First-principles data

* amorphous InGaZnO4 of low density (5.53 g/cm³), O atom (bonded to 1 In, 1 Ga and 1 Zn; 2.99 Å from the defect) at interstitial H (charge -1; as a hydroxyl; nearest metals Ga at 2.3 Å, Zn at 2.4 Å, Zn at 2.7 Å, Ga at 2.8 Å and In at 2.9 Å): r2SCAN meta-GGA (remark: not checked against measurements; a learned potential made the glass; metals trap two of the electrons, and in HSE06 such forms are almost never as stable as charge +1; without the cell's charged background, about 0.2 eV higher per unit of positive charge; with the core hole its sign may differ) O 1s binding energy shift without final-state effects, relative to the O average in the defect-free film 0.28 eV, initial-state O 1s core-level shift (CLS) from the same atom's binding energy in the pristine structure -0.12 eV